Simulation summary

Cu3In2O6Sc (P-3m1) by PET-MAD-S 1.6 (machine-learned potential) (remark: without LO-TO splitting) → highest optical phonon frequency at Γ 723 cm^-1
MoW4Zr (F-43m) by PET-OMAD-S (machine-learned potential) (remark: without LO-TO splitting) → highest optical phonon frequency at Γ 289 cm^-1
CsPbInCl6 (P312), -1.6% uniaxial strain along [11-20] by PBEsol (remark: without LO-TO splitting) → highest optical phonon frequency at Γ 256 cm^-1
ordered Hf0.5Ti0.5Au (P4mm) by r2SCAN (remark: without LO-TO splitting) → highest optical phonon frequency at Γ 253 cm^-1
CsHgInCl6 (P312) by r2SCAN (remark: without LO-TO splitting) → highest optical phonon frequency at Γ 266 cm^-1
Au4Cu (I4/mmm) by EAM (force field) (remark: without LO-TO splitting) → highest optical phonon frequency at Γ 178 cm^-1
ScCu2In (Fm-3m), on the lattice of GdCu2In by HSE12s (remark: without LO-TO splitting) → highest optical phonon frequency at Γ 181 cm^-1
WNbS4 (P-6m2) by HSE06+D3(BJ) (remark: without LO-TO splitting) → highest optical phonon frequency at Γ 452 cm^-1
La4O9Y2 (P-3m1) by MACE-MPA-0 (machine-learned potential) (remark: without LO-TO splitting) → highest optical phonon frequency at Γ 528 cm^-1
Li2BeSnS4 (I-4) by MACE-MPA-0 (machine-learned potential) (remark: without LO-TO splitting) → highest optical phonon frequency at Γ 473 cm^-1
ZrSn2S5Se (P3m1) by HSE06+D3(BJ) (remark: without LO-TO splitting) → highest optical phonon frequency at Γ 370 cm^-1
Ba2HfZrO6 (P4/mmm), -0.8% biaxial strain in the (001) plane by r2SCAN (remark: without LO-TO splitting) → highest optical phonon frequency at Γ 811 cm^-1
AsIn6P4Sb (Cm), under biaxial strain of +3% in the (010) plane, other dimensions fixed by r2SCAN (remark: without LO-TO splitting) → highest optical phonon frequency at Γ 295 cm^-1
CoCrFeSi (F-43m) by PET-OMat-S (machine-learned potential) (remark: without LO-TO splitting) → highest optical phonon frequency at Γ 335 cm^-1
CaLa2Te3 (P-3m1), +5.4% shear strain between [0001] and [1-100] by HSE03 (remark: without LO-TO splitting) → highest optical phonon frequency at Γ 200 cm^-1
SrAgO2 (P4/mmm), -0.8% uniaxial strain along [001] by SevenNet-l3i5 (machine-learned potential) (remark: without LO-TO splitting) → highest optical phonon frequency at Γ 527 cm^-1
CHgN2 (P2_1/c) by r2SCAN+rVV10 (remark: without LO-TO splitting) → highest optical phonon frequency at Γ 2102 cm^-1
LiMgPtSn (F-43m) by PET-OMAD-S (machine-learned potential) (remark: without LO-TO splitting) → highest optical phonon frequency at Γ 340 cm^-1
TaVW2 (P2/m) by PBEsol (remark: without LO-TO splitting) → highest optical phonon frequency at Γ 276 cm^-1
Cd2HgZnSe4 (Cm), +0.8% biaxial strain in the (001) plane by Stillinger-Weber (force field) (remark: without LO-TO splitting) → highest optical phonon frequency at Γ 301 cm^-1
pyrite-type CdO2, (110) plane strained biaxially by -3.6% by PBEsol (remark: without LO-TO splitting) → highest optical phonon frequency at Γ 877 cm^-1
Mo3N4Zr3 (R32) by PBEsol (remark: without LO-TO splitting) → highest optical phonon frequency at Γ 623 cm^-1
Li3PS4 (I-42m), on the lattice of Li3PSe4 by PBEsol (remark: without LO-TO splitting) → highest optical phonon frequency at Γ 501 cm^-1
ordered Cd0.75Hg0.25Te (Pmm2) by LDA (remark: without LO-TO splitting) → highest optical phonon frequency at Γ 163 cm^-1